Computed values

According to PBEsol, hcp Ru (space group P6_3/mmc) ((0001) biaxial strain, ε = -0.5%) has a lowest Γ-point phonon frequency excluding acoustic modes (imaginary reported as negative) of 196.3 cm^-1.
At the PBEsol level, HfGeO4 (space group P-4m2) (remark: doubtful) shows a lowest Γ-point phonon frequency excluding acoustic modes (imaginary reported as negative) of -89.94 cm^-1, a direction-averaged optical dielectric constant of 5.798 and a directionally averaged long-wavelength refractive index of 2.408.
According to PBE+D3, HgZn2Se3 (space group Immm) has a lowest Γ-point phonon frequency excluding acoustic modes (imaginary reported as negative) of -62.08 cm^-1.
According to PBE, Pd2Si (space group I4/mmm) has a lowest Γ-point phonon frequency excluding acoustic modes (imaginary reported as negative) of 154.6 cm^-1.
According to PET-OMat-S (machine-learned potential), AgZr2 (space group I4/mmm) (keeping the CuZr2 lattice) has a lowest Γ-point phonon frequency excluding acoustic modes (imaginary reported as negative) of 139.7 cm^-1.
At the MACE-MPA-0 (machine-learned potential) level, ScGaB2N4 (space group Amm2) shows a lowest Γ-point phonon frequency excluding acoustic modes (imaginary reported as negative) of 144.0 cm^-1.
According to MACE-MPA-0 (machine-learned potential), Na12Hg2CuAgO8 (space group Amm2) has a lowest Γ-point phonon frequency excluding acoustic modes (imaginary reported as negative) of -32.61 cm^-1.
At the AM05 level, Sc2O2Se (space group I4/mmm) shows a lowest Γ-point phonon frequency excluding acoustic modes (imaginary reported as negative) of 27.95 cm^-1.
At the r2SCAN level, SnSiGe2 (space group P-4m2) shows a lowest Γ-point phonon frequency excluding acoustic modes (imaginary reported as negative) of 74.90 cm^-1.
According to PBE+D3(BJ), Ta3SeI7 (space group P6_3mc) (under an applied pressure of 8 GPa) has a lowest Γ-point phonon frequency excluding acoustic modes (imaginary reported as negative) of 35.60 cm^-1.
According to r2SCAN, Au2PbP2 (space group Cmcm) has a lowest Γ-point phonon frequency excluding acoustic modes (imaginary reported as negative) of 15.85 cm^-1.
At the MACE-MPA-0 (machine-learned potential) level, Ce3Ga (space group Pm-3m) (under an applied pressure of 1.5 GPa) shows a lowest Γ-point phonon frequency excluding acoustic modes (imaginary reported as negative) of 20.62 cm^-1.
At the MACE-MPA-0 (machine-learned potential) level, SrRuO3 (space group C2/m) shows a lowest Γ-point phonon frequency excluding acoustic modes (imaginary reported as negative) of -143.4 cm^-1.
At the PBE+D3(BJ) level, BiSbSTe2 (space group R3m) shows a lowest Γ-point phonon frequency excluding acoustic modes (imaginary reported as negative) of 42.79 cm^-1.
At the MACE-MPA-0 (machine-learned potential) level, Cs2SbNbO6 (space group P4/mmm) shows a lowest Γ-point phonon frequency excluding acoustic modes (imaginary reported as negative) of -352.4 cm^-1.
At the LDA level, GeSiO4 (space group Cmmm) ((001) biaxial strain, ε = +1.5%) shows a lowest Γ-point phonon frequency excluding acoustic modes (imaginary reported as negative) of 187.2 cm^-1 and a direction-averaged optical dielectric constant of 3.874.